Calculated properties

Calculations on the reaction Al(C2H5)3* → Al(C2H5)2* + C2H5* on Al/Ni-terminated NiAl(110) precovered with 1.2 iPr-amd per nm² (1.64 nm² cell, iPr-amd: N,N'-diisopropylacetamidinate) with harmonic transition-state theory on optB88-vdW//rev-vdW-DF2 (remark: the same calculation in rev-vdW-DF2 missed its lab check on clean surfaces' barriers; the layer rearranges into a higher form than its reference, and a lower one may exist; an earlier saddle may be higher; may be too fast, as any rise to the separated fragments isn't counted) yield a decadic logarithm of the forward rate coefficient in s⁻¹ at 200 °C of 7.6, a decadic logarithm of the forward rate coefficient in s⁻¹ at 300 °C of 8.5 and a decadic logarithm of the forward rate coefficient in s⁻¹ at 400 °C of 9.1.
Calculations on Rh(Me-amd)(CO)2 adsorbed on Rh(111) precovered with 11.4 Al per nm² (1.57 nm² cell, Me-amd: N,N'-dimethylacetamidinate) with optB88-vdW//rev-vdW-DF2 (remark: the same calculation in rev-vdW-DF2 missed its lab check on clean surfaces; the surface itself rearranges; the layer rearranges into a higher form than its reference, and a lower one may exist; an adsorbed state may be short-lived; it may split as it lands; the layer has a lower arrangement that the search missed; the search may have missed a lower arrangement of the layer) yield an adsorption energy, with more negative values meaning stronger binding of -3.75 eV.
With ωB97X-D3(BJ), we obtain for the gas-phase protolysis Hf(OH)3I + H2O → Hf(OH)4 + HI a r(Hf–O) for the bond formed in the first product of 1.93 Å, a MBO of the newly formed Hf–O bond in product 1 of 0.99, a q_Hirshfeld(Hf) in product 1 of 0.88 e, a H-I distance (new bond, second product) of 1.61 Å and a Mayer bond order between the newly bonded H and I atoms in the second product of 0.99.
Calculations on gaseous Ir(C2H5)(EtCp)I(CO) with ωB97X-D3(BJ) yield an electric dipole moment of 5.57 D.
Calculations on PtF₆* → PtF₅* + F* on Pt(111) with RPBE//rev-vdW-DF2 (remark: this method puts whole depositions too far uphill) yield a ΔrE for separately adsorbed species of 0.00 eV.
With DD-PBE0 on HSE06 geometries, we obtain for Tc on Ti's site in rutile TiO2 (P42/mnm) (charge +2, spin 1/2, about C2 symmetry, nucleus: O with 1 Tc at 1.74 Å and 2 Ti at 2.20 Å, 1.74 Å from the atom with the most spin) an a_iso(¹⁷O) of 2.80 MHz, an A_dip(¹⁷O) (A∥ = A_iso + 2A_dip) of 2.12 MHz, an eQV_zz/h at the ¹⁷O nucleus of -0.77 MHz and a spin density integrated over the atom's Voronoi cell of -0.026 electrons.
With HSE06 on r2SCAN geometries, we obtain for an In atom (neighbours O at 2.09, 2.12, 2.13, 2.26, 2.35 and 2.62 Å; nearest metal Ga at 3.10 Å; 5.3 Å from the defect) at an O vacancy (charge +1; the missing O was bonded to 1 In and 2 Ga; nearest metals Ga at 2.0 Å, In at 2.0 Å, Ga at 2.5 Å, Ga at 3.0 Å and Ga at 3.4 Å) in amorphous oxide of In and Ga in the atomic ratio 1:2 (remark: a learned potential made the glass; this form is never the stable one in HSE06) a local s spin magnetization inside the PAW sphere of 0.003 electrons, a p-electron spin moment of the atom within its PAW sphere of 0.001 electrons and a d-orbital spin population in the atom's PAW sphere of 0.000 electrons.
Calculations on cubic SrTiO₃ (Pm-3m) with a 3.7% Mo fraction on the Ti sublattice (6.2×10²⁰ cm⁻³) (periodic array of neutral dopants, at the undoped r2SCAN lattice, site symmetry 4/mmm, no spin-orbit coupling) with TASK on r2SCAN geometries (remark: not checked against measurements; another form is close in energy, and other methods may prefer it) yield a computed second-lowest majority-spin impurity band in the forbidden gap, mean energy relative to the valence band edge of 2.62 eV, a computed second-lowest majority-spin gap impurity band minimum relative to the VBM of 2.39 eV, a computed maximum energy of the second-lowest majority-spin in-gap impurity band above the VBM of 2.79 eV, a filling of the second-lowest spin-majority impurity band within the gap of 5 %, a second-lowest majority-spin in-gap impurity-band weight on Mo of 47 % and a fraction of the second-lowest majority-spin in-gap impurity band localized on the neighbors of Mo of 10 %.
Calculations on Tc on Ge's site in diamond-cubic Ge (Fd-3m) (net spin 1 μB at charge 0 and 0 μB at charge -1) with DFT-HSE06 yield an E(0/-) - E_VBM of 0.10 eV and an E_CBM - E(0/-) of 0.69 eV.
With RPBE//r2SCAN+rVV10, we obtain for the reaction 1/2 Cl2(g) → Cl(surface) on Cl-adsorbed Pd(100) (θ = 0.8 Cl/nm², initially adsorbate-free surface) (1.21 nm² supercell) (remark: r2SCAN+rVV10 missed its lab check; its electronic state is in doubt; r2SCAN+rVV10's magnetism here may be an artefact) a mean reaction energy between zero coverage and this coverage of -1.55 eV.
Calculations on As incorporated on the Sb sublattice in BiSbTe₃ (P2/m, no. 10) (ordered alloy, chemical potentials referenced to the elemental phases) with r2SCAN+rVV10 with HSE06 band edges (remark: an unsure finite-size correction; not checked against measurements) yield a formation energy (EF = Eg/2) of 0.51 eV and a stable charge state q at midgap EF of 0.00 e.
Calculations on N_O defect near the interface between amorphous Al₂O₃ and the amorphous InGa₃Zn₂O₈ beneath it (3-coordinated site (all Al) in amorphous Al₂O₃, 0.7 Å away from interface 1) with DFT-HSE06 (remark: one site in one model; includes a wider rearrangement of the stack; not converged with the cell's size; this method missed its lab check) yield a disproportionation energy U_eff for 2 D^q → D^(q+1) + D^(q−1), q = +1 of 0.93 eV and a disproportionation energy U_eff for 2 D^q → D^(q+1) + D^(q−1), q = 0 of 0.15 eV.
Calculations on the reaction HfSi(s) + SiH4(g) → HfSi2(s) + 2 H2(g) with optB88-vdW//rev-vdW-DF2 (remark: not checked against measurements) yield a ΔE_rxn (electronic) of -0.16 eV, a ΔG_rxn (200 °C, each gas at 1 bar) of -0.69 eV, a ΔG_rxn (300 °C, each gas at 1 bar) of -0.79 eV and a ΔG_rxn (400 °C, each gas at 1 bar) of -0.89 eV.
Calculations on a shorted capacitor of polar (Pca21) Hf0.5Zr0.5O2 (001) between Ta-ended TaN(111) electrodes (8 cation planes thick, ordered alloy, rock-salt TaN strained to fit the film, abrupt single-domain model, polarization counted from cubic fluorite, with 1/2 O added and 1/2 H added for each outermost cation at its top interface, at the top electrode) with RPBE on r2SCAN+rVV10 geometries (remark: the same calculation in r2SCAN+rVV10 missed its lab check; an electrode reconstructed; a band edge may be pinned at the Fermi level; includes any change in the interface's bonding) yield an electron barrier change ΔΦn upon polarization switching (away from the electrode minus toward it) of -0.96 eV.
Calculations on the Mg solute atom at the (111) surface of copper (Fm3̄m, no. 225) (stepped (557) surface, unreconstructed, close-packed {100}-faceted steps, 12.4 Å terraces, atomic Mg adsorbed at hcp terrace sites 7.6 Å apart parallel to the step) with DFT-PBEsol (remark: converged only to about 0.04 eV) yield a work function change relative to the clean surface of -0.76 eV.
Calculations on the etch step *YF2 + *O + HF(g) + HF(g) → *YF2-F + *O-H + HF(g) (HF splitting its H-F bond over YF2 and O, with a second HF as the proton's relay) on Y₂O₃(111) (bixbyite, fluorinated, 3.1 bridging F/nm²) (cell area 1.94 nm²) with HSE06-D3(BJ)//r2SCAN+rVV10 (remark: not checked against measurements; a barrierless path may exist; a higher saddle may lie on the way; no saddle was found) yield a reaction barrier relative to the initial structure of the pathway of 1.15 eV.
Calculations on t-phase (P42/nmc) HfO₂ with Y and Gd dopants on 6.25% and 6.25% of the cation sites and compensating vacancies on 3.12% of the O sublattice (fully relaxed Hf₂₈Y₂Gd₂O₆₂ supercell, one special quasi-random structure) with HSE06 on r2SCAN+rVV10 geometries (remark: the same calculation in r2SCAN+rVV10 missed its lab check; the tetragonal cell is distorted, and is tetragonal only on average) yield a ΔE relative to the polar Pca2_1 phase of -13.5 meV per formula unit.
With HSE06+rVV10 on r2SCAN+rVV10 geometries, we obtain for Pb adatom on free-standing h-BN monolayer containing a four-atom nanopore (one N and its three nearest neighbours) with one H attached to each of its 6 rim atoms (adsorption site, 74-atom periodic sheet) a HOMO energy relative to the vacuum level on the atom's side of -4.22 eV and a LUMO energy relative to the vacuum level on the atom's side of -2.28 eV.
Calculations on an N atom (bonded to 2 C and Zr, and to Ru of the surface; one of 3 alike) of intact adsorbed Zr(NEtMe)4 on adsorbate-free Ru (0001) facet (at a coverage of 0.63/nm²) with RPBE ΔSCF on r2SCAN+rVV10 geometries (remark: not checked against measurements) yield a core-level N 1s binding-energy shift (relative to N bonded to 2 C and Zr in gaseous Zr(NEtMe)4, after adding the adsorbate-free surface's work function) of 0.82 eV.
Calculations on an In-vacancy defect near the interface of pseudomorphically strained In₀.₅Ga₀.₅As on InP(001) (InP side of interface 1, d = 0.8 Å, NN = 2 As + 2 P) with HISS (remark: one site in one model; a metastable level in HSE06; a broken-symmetry spin state; the same calculation in HSE06 missed its lab check) yield a Fermi level position above the In₀.₅Ga₀.₅As VBM where the stable charge state changes between -1 and -2 of 0.47 eV.
With DFT-HSE06, we obtain for Ce on Ga's site in wurtzite GaN (P63mc) (charge +1) a cerium–nitrogen distance for the 3 closest nitrogen neighbors of 2.15 Å, a spring constant along the Ce–N axis for each of the 3 nearest N atoms of 9.9 eV/Å², a 4th shortest Ce–N interatomic distance of 2.20 Å and a bond-stretching force constant k between Ce and its 4th closest N atom of 8.1 eV/Å².
Calculations on V_O near the amorphous-Al₂O₃/ZnO(112̄0) interface (3-coordinated site (all Al) in amorphous Al₂O₃, 5.3 Å away from interface 1) with DFT-HSE06 (remark: one site in one model; one charge is only metastable; includes a wider rearrangement of the stack; not converged with the cell's size; a lower structure may be missing; this method missed its lab check; includes rebonding) yield a vertical charge transition level above the ZnO VBM (charge +1 → +2) of 1.31 eV, a lattice relaxation energy following the vertical +1 → +2 transition of 3.18 eV and a configuration coordinate displacement ΔQ for the +2/+1 transition of 13.8 amu^½ Å.
Calculations on the aqueous cleavage of the Ge-Ge bond of GeH2(GeH3)-GeH3 (a cluster model of germanium) by F⁻ (2 further explicit waters, etchant at 1 mol/L, direct path with no adduct) with ωB97M-V/SMD//B3LYP-D4 (remark: this method missed its lab check; ωB97M-V's barriers for Ge and SiGe are far above those from measured etch rates) yield a ΔG‡ component at 25 °C from the electronic energy in vacuum of 7.8 kJ/mol, a continuum solvation contribution to the Gibbs energy of activation at 25 °C of 93.9 kJ/mol, a zero-point energy contribution to the Gibbs free energy of activation at 25 °C of -8.7 kJ/mol, a thermal enthalpy contribution to the Gibbs free energy of activation at 25 °C of 0.9 kJ/mol and a contribution of the entropy of activation to ΔG‡ at 25 °C (−TΔS‡) of 48.1 kJ/mol.
Calculations on gaseous Cr(acac)2 (name: bis(acetylacetonato)chromium) with G0W0@ωB97X-D3(BJ)//ωB97X-D3(BJ) (remark: not checked against measurements) yield an electron binding energy of occupied level 19, numbered downward from the highest with degenerate levels taken together of 14.3 eV, an electron binding energy of occupied level 20, numbered downward from the highest with degenerate levels taken together of 14.6 eV, an electron binding energy of occupied level 21, numbered downward from the highest with degenerate levels taken together of 14.9 eV, an electron binding energy of occupied level 22, numbered downward from the highest with degenerate levels taken together of 15.1 eV, an electron binding energy of occupied level 23, numbered downward from the highest with degenerate levels taken together of 16.0 eV and an electron binding energy of occupied level 24, numbered downward from the highest with degenerate levels taken together of 16.3 eV.